CsZnAs in C2/m, at 2 GPa by r2SCAN => total (electronic + ionic) dielectric constant 10